Q: What does r2SCAN give for the Al_Ta substitutional defect at the (10-12) twin boundary in WC-type TaN (1 solute atom per 0.69 nm²) (remark: not checked against measurements)?
A: The solute segregation energy to the energetically preferred site from a substitutional site in bulk TaN (negative if bound) is -1.41 eV.